Simulation summary

cubic zinc-blende AlN with 16.7% of the cations substituted by Y, relaxed lattice parameters and positions (zero stress), one Al40Y8N48 SQS, no configurational averaging by HSE06 on r²SCAN+rVV10 geometries (remark: this method missed its lab check) => theoretical energy band gap (counting any defect levels) 4.0 eV
Hf0.5Zr0.5O2 + 6.25 at.% Si (cation basis), orthorhombic Pbca, antipolar, polar-phase (001) in-plane lattice, ε_∥ = 0%, this phase in its lowest-energy epitaxial orientation, single quasirandom Hf15Zr15Si2O64 supercell by r2SCAN (remark: not checked against measurements) => theoretical energy band gap (counting any defect levels) 4.2 eV
cerium-doped o-HfO2 (Pbcn), dopant content 3.12% of cation sites, relaxed lattice parameters and positions (zero stress), one Hf31CeO64 SQS, no configurational averaging by r²SCAN+rVV10 (remark: not checked against measurements) => theoretical energy band gap (counting any defect levels) 2.6 eV
tetragonal (P42/nmc) HfO2 with Al on 12.5% of the cation sites and compensating vacancies on 3.12% of the O sites, clamped to the polar phase's (111) plane at -2% biaxial strain, in its own lowest orientation, one quasi-random Hf28Al4O62 cell by HSE06 on r²SCAN+rVV10 geometries (remark: not checked against measurements; the tetragonal cell is distorted, and is tetragonal only on average) => theoretical energy band gap (counting any defect levels) 5.9 eV